Relaxed structures from a DFT study of the reaction CH3* + H* → CH2* + H2(g) (elimination from an adsorbed fragment; the group's H leaves with the other site's H) at two bonded surface atoms (Si-CH3 and C-H) on otherwise H-covered 4H-SiC(11-20)

They can include metastable forms, forms that only their symmetry keeps from distorting, and reference structures, such as a clean host or a free molecule. Many lattices were held, and may come from another functional. Learned potentials proposed many of the starting structures, and made any amorphous part.

A slab (41 C, 34 H and 40 Si atoms), relaxed in r2SCAN+rVV10 with the first 32 atoms held:
115
Lattice="10.6518 0 0 0 10.0684 0 0 0 25" pbc="T T F"
H 0.185 2.021 6
H 5.511 2.021 6
H 3.736 4.538 6
H 9.062 4.538 6
H 1.59 7.055 6
H 6.916 7.055 6
H 3.365 9.572 6
H 8.691 9.572 6
H 3.172 2.25 6.335
H 8.498 2.25 6.335
H 1.397 4.767 6.335
H 6.723 4.767 6.335
H 3.929 7.284 6.335
H 9.255 7.284 6.335
H 0.379 9.801 6.335
H 5.704 9.801 6.335
Si 2.663 0 7.217
Si 7.989 0 7.217
C 2.663 1.89 7.217
C 7.989 1.89 7.217
Si 0.888 2.517 7.217
Si 6.213 2.517 7.217
C 0.888 4.407 7.217
C 6.213 4.407 7.217
Si 4.438 5.034 7.217
Si 9.764 5.034 7.217
C 4.438 6.924 7.217
C 9.764 6.924 7.217
Si 0.888 7.551 7.217
Si 6.213 7.551 7.217
C 0.888 9.441 7.217
C 6.213 9.441 7.217
Si 5.316 0.005 8.737
Si 10.643 0.004 8.737
C 5.323 1.895 8.742
C 10.65 1.896 8.742
Si 3.554 2.523 8.739
Si 8.88 2.522 8.738
C 8.88 4.403 8.744
Si 1.786 5.038 8.739
Si 7.109 5.039 8.738
C 1.777 6.929 8.742
C 7.103 6.93 8.742
Si 3.547 7.555 8.738
Si 8.872 7.556 8.737
C 3.546 9.437 8.744
C 8.872 9.437 8.744
C 3.556 4.404 8.752
Si 2.658 0.006 10.275
Si 7.982 0.004 10.275
C 2.664 1.9 10.275
C 7.987 1.896 10.271
Si 0.891 2.521 10.276
Si 6.214 2.521 10.275
C 0.895 4.408 10.275
C 6.215 4.407 10.272
Si 4.441 5.038 10.294
Si 9.772 5.038 10.275
C 4.438 6.93 10.272
C 9.766 6.931 10.271
Si 0.886 7.554 10.275
Si 6.211 7.555 10.275
C 0.884 9.441 10.27
C 6.208 9.442 10.271
Si 5.318 0.006 11.806
Si 10.642 0.003 11.803
C 5.321 1.895 11.811
C 10.645 1.891 11.808
Si 3.554 2.527 11.813
Si 8.879 2.525 11.803
C 8.876 4.406 11.807
Si 1.783 5.038 11.815
Si 7.108 5.039 11.803
C 1.78 6.927 11.812
C 7.107 6.928 11.807
Si 3.549 7.56 11.803
Si 8.872 7.559 11.804
C 3.548 9.44 11.809
C 8.874 9.44 11.811
C 3.553 4.409 11.853
Si 2.651 0.009 13.328
Si 7.984 0.02 13.334
C 2.634 1.877 13.307
C 7.972 1.891 13.312
Si 0.885 2.521 13.329
Si 6.222 2.531 13.327
C 0.848 4.383 13.305
C 6.198 4.392 13.303
Si 9.76 5.048 13.33
C 4.466 6.937 13.302
C 9.78 6.92 13.312
Si 0.879 7.558 13.328
Si 6.213 7.566 13.325
C 0.907 9.418 13.305
C 6.242 9.428 13.306
Si 4.456 5.065 13.389
H 3.144 2.227 14.21
H 8.48 2.263 14.211
H 1.347 4.727 14.218
H 6.73 4.729 14.206
H 3.962 7.318 14.202
H 9.272 7.293 14.211
H 0.394 9.766 14.214
H 5.726 9.77 14.215
H 0.2 2.052 14.57
H 5.537 2.053 14.566
H 9.074 4.586 14.572
H 1.563 7.092 14.571
H 6.896 7.094 14.568
H 3.337 9.619 14.572
H 8.67 9.623 14.575
C 3.827 4.698 15.124
H 3.731 3.647 15.396
H 2.893 5.214 15.36
H 4.596 5.127 15.781

A slab (41 C, 34 H and 40 Si atoms), relaxed in r2SCAN+rVV10 with the first 32 atoms held:
115
Lattice="10.6518 0 0 0 10.0684 0 0 0 25" pbc="T T F"
H 0.185 2.021 6
H 5.511 2.021 6
H 3.736 4.538 6
H 9.062 4.538 6
H 1.59 7.055 6
H 6.916 7.055 6
H 3.365 9.572 6
H 8.691 9.572 6
H 3.172 2.25 6.335
H 8.498 2.25 6.335
H 1.397 4.767 6.335
H 6.723 4.767 6.335
H 3.929 7.284 6.335
H 9.255 7.284 6.335
H 0.379 9.801 6.335
H 5.704 9.801 6.335
Si 2.663 0 7.217
Si 7.989 0 7.217
C 2.663 1.89 7.217
C 7.989 1.89 7.217
Si 0.888 2.517 7.217
Si 6.213 2.517 7.217
C 0.888 4.407 7.217
C 6.213 4.407 7.217
Si 4.438 5.034 7.217
Si 9.764 5.034 7.217
C 4.438 6.924 7.217
C 9.764 6.924 7.217
Si 0.888 7.551 7.217
Si 6.213 7.551 7.217
C 0.888 9.441 7.217
C 6.213 9.441 7.217
Si 5.317 0.004 8.738
Si 10.643 0.005 8.738
C 5.324 1.895 8.743
C 10.651 1.896 8.743
Si 3.555 2.522 8.74
Si 8.88 2.522 8.738
C 8.881 4.403 8.743
Si 1.785 5.038 8.739
Si 7.111 5.04 8.733
C 1.777 6.929 8.742
C 7.103 6.93 8.74
Si 3.546 7.555 8.738
Si 8.873 7.557 8.737
C 3.546 9.437 8.745
C 8.873 9.437 8.744
C 3.555 4.403 8.75
Si 2.659 0.006 10.277
Si 7.983 0.003 10.277
C 2.665 1.899 10.277
C 7.988 1.896 10.273
Si 0.891 2.521 10.277
Si 6.216 2.52 10.278
C 0.893 4.407 10.273
C 6.215 4.406 10.262
Si 4.441 5.038 10.291
Si 9.771 5.038 10.275
C 4.438 6.93 10.273
C 9.765 6.93 10.271
Si 0.886 7.555 10.275
Si 6.211 7.553 10.274
C 0.885 9.442 10.271
C 6.21 9.44 10.272
Si 10.644 0.004 11.806
C 5.323 1.886 11.813
C 10.647 1.892 11.811
Si 3.556 2.527 11.816
Si 8.88 2.524 11.807
C 3.544 4.409 11.839
C 8.88 4.405 11.808
Si 1.775 5.039 11.815
Si 7.119 5.044 11.799
C 1.777 6.928 11.812
C 7.109 6.927 11.805
Si 3.545 7.559 11.805
Si 8.875 7.559 11.805
C 3.548 9.44 11.813
C 8.876 9.439 11.812
Si 5.32 10.064 11.811
C 6.127 4.343 13.189
Si 2.653 0.013 13.335
Si 7.988 0.011 13.338
C 2.637 1.883 13.314
C 7.98 1.884 13.32
Si 0.887 2.525 13.333
Si 6.231 2.516 13.345
C 0.847 4.387 13.312
Si 9.755 5.049 13.339
C 4.458 6.934 13.306
C 9.78 6.922 13.314
Si 6.215 7.546 13.329
Si 0.879 7.559 13.33
C 0.91 9.42 13.308
C 6.245 9.412 13.311
Si 4.447 5.068 13.388
H 3.141 2.252 14.216
H 8.49 2.254 14.219
H 1.365 4.728 14.221
H 3.965 7.32 14.208
H 9.27 7.295 14.212
H 0.394 9.768 14.216
H 5.728 9.755 14.22
H 5.534 2.037 14.574
H 0.2 2.052 14.573
H 9.045 4.587 14.566
H 6.895 7.045 14.561
H 1.568 7.09 14.571
H 3.339 9.619 14.577
H 8.675 9.614 14.577
C 3.785 4.613 15.05
H 4.126 3.746 15.611
H 3.141 5.287 15.613
H 7.177 3.673 16.285
H 7.277 3.03 16.647

A slab (41 C, 32 H and 40 Si atoms), relaxed in r2SCAN+rVV10 with the first 32 atoms held:
113
Lattice="10.6518 0 0 0 10.0684 0 0 0 25" pbc="T T F"
H 0.185 2.021 6
H 5.511 2.021 6
H 3.736 4.538 6
H 9.062 4.538 6
H 1.59 7.055 6
H 6.916 7.055 6
H 3.365 9.572 6
H 8.691 9.572 6
H 3.172 2.25 6.335
H 8.498 2.25 6.335
H 1.397 4.767 6.335
H 6.723 4.767 6.335
H 3.929 7.284 6.335
H 9.255 7.284 6.335
H 0.379 9.801 6.335
H 5.704 9.801 6.335
Si 2.663 0 7.217
Si 7.989 0 7.217
C 2.663 1.89 7.217
C 7.989 1.89 7.217
Si 0.888 2.517 7.217
Si 6.213 2.517 7.217
C 0.888 4.407 7.217
C 6.213 4.407 7.217
Si 4.438 5.034 7.217
Si 9.764 5.034 7.217
C 4.438 6.924 7.217
C 9.764 6.924 7.217
Si 0.888 7.551 7.217
Si 6.213 7.551 7.217
C 0.888 9.441 7.217
C 6.213 9.441 7.217
Si 5.316 0.004 8.738
Si 10.643 0.004 8.738
C -0.001 1.895 8.743
C 5.324 1.895 8.743
Si 3.555 2.522 8.74
Si 8.88 2.522 8.738
C 3.555 4.403 8.75
C 8.881 4.403 8.743
Si 1.785 5.038 8.739
Si 7.111 5.04 8.734
C 1.777 6.929 8.742
C 7.103 6.93 8.741
Si 3.546 7.555 8.738
Si 8.872 7.557 8.737
C 3.546 9.437 8.744
C 8.872 9.438 8.744
Si 2.659 0.005 10.277
Si 7.983 0.003 10.277
C 2.666 1.898 10.277
C 7.988 1.896 10.273
Si 0.892 2.521 10.277
Si 6.215 2.52 10.279
C 0.892 4.407 10.273
C 6.215 4.406 10.263
Si 4.441 5.038 10.29
Si 9.771 5.038 10.275
C 4.437 6.929 10.273
C 9.765 6.931 10.271
Si 0.885 7.554 10.275
Si 6.211 7.553 10.274
C 0.885 9.441 10.271
C 6.209 9.44 10.272
Si 10.644 0.003 11.805
C 5.323 1.885 11.816
C 10.647 1.892 11.809
Si 3.556 2.526 11.817
Si 8.881 2.524 11.806
C 3.544 4.409 11.838
C 8.88 4.405 11.808
Si 1.775 5.038 11.815
Si 7.119 5.044 11.8
C 1.776 6.926 11.812
C 7.109 6.927 11.805
Si 3.545 7.558 11.805
Si 8.874 7.559 11.804
C 3.548 9.438 11.813
C 8.875 9.439 11.812
Si 5.32 10.063 11.811
C 6.126 4.345 13.189
Si 2.653 0.012 13.335
Si 7.987 0.012 13.338
C 2.637 1.882 13.314
C 7.981 1.885 13.318
Si 0.887 2.524 13.331
Si 6.232 2.518 13.346
C 0.846 4.386 13.31
Si 9.754 5.049 13.338
C 4.457 6.934 13.307
C 9.779 6.922 13.314
Si 6.215 7.546 13.33
Si 0.878 7.559 13.33
C 0.909 9.42 13.308
C 6.245 9.412 13.312
Si 4.445 5.068 13.388
H 3.139 2.251 14.217
H 8.493 2.253 14.217
H 1.363 4.726 14.219
H 3.963 7.32 14.209
H 9.268 7.295 14.211
H 0.393 9.768 14.215
H 5.727 9.754 14.221
H 5.543 2.045 14.582
H 0.201 2.05 14.57
H 9.046 4.586 14.566
H 6.895 7.045 14.561
H 1.566 7.09 14.571
H 3.339 9.617 14.576
H 8.675 9.615 14.577
C 3.768 4.608 15.043
H 4.112 3.744 15.606
H 3.104 5.269 15.598

A slab (41 C, 32 H and 40 Si atoms), relaxed in r2SCAN+rVV10 with the first 32 atoms held:
113
Lattice="10.6518 0 0 0 10.0684 0 0 0 25" pbc="T T F"
H 0.185 2.021 6
H 5.511 2.021 6
H 3.736 4.538 6
H 9.062 4.538 6
H 1.59 7.055 6
H 6.916 7.055 6
H 3.365 9.572 6
H 8.691 9.572 6
H 3.172 2.25 6.335
H 8.498 2.25 6.335
H 1.397 4.767 6.335
H 6.723 4.767 6.335
H 3.929 7.284 6.335
H 9.255 7.284 6.335
H 0.379 9.801 6.335
H 5.704 9.801 6.335
Si 2.663 0 7.217
Si 7.989 0 7.217
C 2.663 1.89 7.217
C 7.989 1.89 7.217
Si 0.888 2.517 7.217
Si 6.213 2.517 7.217
C 0.888 4.407 7.217
C 6.213 4.407 7.217
Si 4.438 5.034 7.217
Si 9.764 5.034 7.217
C 4.438 6.924 7.217
C 9.764 6.924 7.217
Si 0.888 7.551 7.217
Si 6.213 7.551 7.217
C 0.888 9.441 7.217
C 6.213 9.441 7.217
Si 5.318 0.004 8.735
Si 10.64 0.005 8.735
C 5.325 1.897 8.736
C 10.649 1.896 8.74
Si 3.555 2.522 8.737
Si 8.88 2.522 8.737
C 8.878 4.403 8.746
Si 1.784 5.039 8.74
C 1.777 6.93 8.742
C 7.102 6.926 8.741
Si 3.547 7.554 8.734
Si 8.871 7.555 8.737
C 3.547 9.437 8.743
C 8.872 9.436 8.742
C 3.557 4.403 8.753
Si 7.108 5.036 8.756
Si 2.652 0.008 10.268
Si 7.984 0.003 10.274
C 2.657 1.899 10.267
C 7.99 1.897 10.27
Si 0.888 2.523 10.273
Si 6.217 2.524 10.268
C 0.885 4.409 10.271
C 6.226 4.41 10.319
Si 4.448 5.034 10.292
Si 9.763 5.039 10.28
C 4.438 6.927 10.267
C 9.763 6.931 10.271
Si 6.215 7.547 10.275
Si 0.881 7.555 10.273
C 0.881 9.442 10.268
C 6.211 9.433 10.264
Si 5.314 -0.001 11.787
Si 10.645 0.006 11.803
C 0.001 1.895 11.809
C 5.311 1.874 11.77
Si 3.549 2.509 11.803
Si 8.886 2.531 11.802
C 3.511 4.388 11.835
C 8.886 4.409 11.82
Si 1.757 5.039 11.814
C 1.775 6.928 11.809
C 7.111 6.931 11.816
Si 3.538 7.576 11.782
Si 8.877 7.558 11.807
C 3.54 9.448 11.802
C 8.878 9.439 11.809
Si 7.115 5.046 11.902
Si 4.495 5.101 13.243
Si 2.656 0.014 13.333
Si 7.985 0.02 13.327
C 2.645 1.886 13.318
C 7.974 1.885 13.295
Si 0.891 2.525 13.333
Si 6.216 2.491 13.272
C 0.857 4.388 13.323
C 9.784 6.924 13.318
C 4.465 6.951 13.265
Si 0.883 7.563 13.33
Si 6.217 7.587 13.315
C 0.912 9.425 13.306
C 6.236 9.44 13.292
C 6.185 4.34 13.351
Si 9.762 5.049 13.353
H 3.16 2.262 14.213
H 8.442 2.28 14.206
H 1.387 4.735 14.225
H 3.958 7.267 14.186
H 9.274 7.301 14.214
H 0.395 9.772 14.213
H 5.721 9.78 14.202
H 5.52 1.965 14.481
H 0.203 2.048 14.569
H 9.062 4.59 14.586
H 1.579 7.097 14.567
H 6.898 7.136 14.561
H 3.348 9.609 14.567
H 8.659 9.619 14.573
C 5.483 4.65 14.738
H 5.813 5.515 15.312
H 5.347 3.773 15.36
